Simulation summary

RPBE molecular dynamics run on single WSe₂ sheet, one impact of a neutral 35 eV Ar atom, normal incidence, aimed at a point 0.1 Å from the middle of the widest gap between the top atoms, trajectory passing 1.81 Å and 1.94 Å from two topmost Se atoms, slab at 0 K (remark: not checked against measurements; one trajectory, not a mean) finished: greatest recoil energy of any of the slab's atoms = 2.56 eV